Simulation summary

r2SCAN meta-GGA predicts that the (011) face of Sc4SiS2 in Cmcm, No. 63 has a surface energy of 1.09 J/m².
r²SCAN+rVV10 predicts that La4AsTe3 in Cmmm, No. 65 has a volume per atom of 32.7 A^3/atom.
r²SCAN, from the Fermi surface gives intermetallic La4PtCu3 in Pm, No. 6 a mean plasma energy ħω_p of 2.87 eV.
RPBE gives the (001) face of intermetallic In2SnBi in P4mm, No. 99 a surface energy of 0.16 J/m².